Simulation summary

Mn2HSBr (space group I4mm) was studied in r²SCAN+rVV10, where its K0 equals 29 GPa.